compound & space group & system & method & result \\
\hline
ZnHgSTe & P4/mmm & - & PBEsol & frequency of the lowest Γ-point optical mode (negative values denote imaginary frequencies) -144.6 1/cm \\
red copper oxide & #224 & under +2.25% shear between [001] and [110] & PET-OMat-S (machine-learned potential) & frequency of the lowest Γ-point optical mode (negative values denote imaginary frequencies) 36.82 1/cm \\
zinc(II) chloride & - & isolated sheet & PBE & frequency of the lowest Γ-point optical mode (negative values denote imaginary frequencies) 130.5 1/cm \\
SiGe & #166 & (11-20) biaxial strain, ε∥ = -1.5%, ε⊥ = 0 & PBEsol & frequency of the lowest Γ-point optical mode (negative values denote imaginary frequencies) 69.24 1/cm \\
Al4PAs3 & #25 & - & SevenNet-l3i5 (machine-learned potential) & frequency of the lowest Γ-point optical mode (negative values denote imaginary frequencies) 84.50 1/cm \\
Zr5CuPb3 & #193 & at p = 0.5 GPa & PBE & frequency of the lowest Γ-point optical mode (negative values denote imaginary frequencies) 40.11 1/cm \\
Li6MnCl8 & Fm-3m & - & PET-OMat-S (machine-learned potential) & frequency of the lowest Γ-point optical mode (negative values denote imaginary frequencies) 97.00 1/cm \\
Ti3AlN & Pm-3m & +1.5% uniaxial strain along [110] & PBE & frequency of the lowest Γ-point optical mode (negative values denote imaginary frequencies) 119.2 1/cm \\
molybdenum(IV) telluride & - & isolated sheet, in-plane εxx = εyy = +3.6% & PET-OMat-S (machine-learned potential) & frequency of the lowest Γ-point optical mode (negative values denote imaginary frequencies) 110.9 1/cm \\
MoSi2-type Au2Al & I4/mmm & - & PBEsol & frequency of the lowest Γ-point optical mode (negative values denote imaginary frequencies) 91.56 1/cm \\
cubic Laves phase HfZn2 & - & - & PET-MAD-S 1.6 (machine-learned potential) & frequency of the lowest Γ-point optical mode (negative values denote imaginary frequencies) 97.59 1/cm \\
WCrS2Se2 & #156 & (0001) biaxial strain, ε∥ = -3%, ε⊥ = 0 & PET-MAD-S 1.6+D3(BJ) (machine-learned potential) & frequency of the lowest Γ-point optical mode (negative values denote imaginary frequencies) 19.29 1/cm \\
Y2BiO2 & #139 & +0.75% biaxial strain parallel to (001) & LDA & frequency of the lowest Γ-point optical mode (negative values denote imaginary frequencies) 62.25 1/cm \\
Fe5CoPtNi & P4/mmm & - & MACE-MPA-0 (machine-learned potential) & frequency of the lowest Γ-point optical mode (negative values denote imaginary frequencies) 97.30 1/cm \\
GeSi7 & #25 & under +1.5% shear between [100] and [010] & AM05 & frequency of the lowest Γ-point optical mode (negative values denote imaginary frequencies) 104.3 1/cm \\
TiRuIrAl & #99 & - & r2SCAN & frequency of the lowest Γ-point optical mode (negative values denote imaginary frequencies) 143.6 1/cm \\
Sr4Pb3 & #220 & - & PBE & frequency of the lowest Γ-point optical mode (negative values denote imaginary frequencies) 23.01 1/cm \\
Fe3GaC & Pm-3m & - & PBEsol & frequency of the lowest Γ-point optical mode (negative values denote imaginary frequencies) 152.4 1/cm \\
ScGaAl2O6 & R3 & - & SevenNet-0 (machine-learned potential) & frequency of the lowest Γ-point optical mode (negative values denote imaginary frequencies) 182.6 1/cm \\
RbMg2AsS & I-4m2 & on the lattice of RbCd2AsS & PET-MAD-S 1.6 (machine-learned potential) & frequency of the lowest Γ-point optical mode (negative values denote imaginary frequencies) 45.55 1/cm \\
Ba2ZrPbO6 & #87 & +1.6% biaxial strain parallel to (001) & PBEsol & frequency of the lowest Γ-point optical mode (negative values denote imaginary frequencies) -59.43 1/cm; orientationally averaged electronic relative permittivity εr,∞ 5.336; long-wavelength refractive index n∞ averaged over polarisation directions 2.310; linear birefringence (e-ray index minus o-ray index) 0.028 \\
PdPtSbBi & #156 & - & MACE-MPA-0 (machine-learned potential) & frequency of the lowest Γ-point optical mode (negative values denote imaginary frequencies) 62.58 1/cm \\
GeGa2Te4 & #119 & at the lattice parameters of GeSc2Te4 & PBE & frequency of the lowest Γ-point optical mode (negative values denote imaginary frequencies) -51.72 1/cm \\
CdZnCl4 & - & sheet & PBE & frequency of the lowest Γ-point optical mode (negative values denote imaginary frequencies) 58.18 1/cm \\
orthorhombic sodium metatantalate & #62 & at p = 4 GPa & PBEsol & frequency of the lowest Γ-point optical mode (negative values denote imaginary frequencies) 63.78 1/cm; orientationally averaged electronic relative permittivity εr,∞ 5.327; long-wavelength refractive index n∞ averaged over polarisation directions 2.308 \\
3C-SiC & F-43m & -0.5% uniaxial strain along [001] & PET-OMAD-S (machine-learned potential) & frequency of the lowest Γ-point optical mode (negative values denote imaginary frequencies) 782.6 1/cm \\
fluorite-type LaH2 & Fm-3m & +0.75% uniaxial strain along [001] & PBEsol & frequency of the lowest Γ-point optical mode (negative values denote imaginary frequencies) 835.7 1/cm \\
moly disulfide & - & isolated sheet, uniaxial ε = +1.5% along the shortest lattice translation & PBE & frequency of the lowest Γ-point optical mode (negative values denote imaginary frequencies) 273.2 1/cm \\
Mg3Cu3P4 & P-43m & - & PET-OMAD-S (machine-learned potential) & frequency of the lowest Γ-point optical mode (negative values denote imaginary frequencies) -29.08 1/cm \\
sodium acid fluoride & #166 & - & PBEsol & frequency of the lowest Γ-point optical mode (negative values denote imaginary frequencies) 157.0 1/cm; orientationally averaged electronic relative permittivity εr,∞ 1.728 \\
TaNbAl6 & #65 & - & WC & frequency of the lowest Γ-point optical mode (negative values denote imaginary frequencies) 145.1 1/cm \\
wurtzite MgTe & P63mc & +0.75% biaxial strain in the (0001) plane & PBE & frequency of the lowest Γ-point optical mode (negative values denote imaginary frequencies) 39.88 1/cm \\